First-principles data

When V2CoIrSi2 (P-4m2, tetragonal) (-1% axial strain in the [110] direction) is calculated with r²SCAN, the strain energy E_s is 1.000 meV atom⁻¹ and the uniaxial normal stress (compression negative) is -2.206 GPa.
When ordered Hf0.125Ti0.875O2 (P1, triclinic) (+1% axial strain in the [001] direction) is calculated with GW (G0W0 from r2SCAN), the theoretical E_g^dir is 3.900 eV.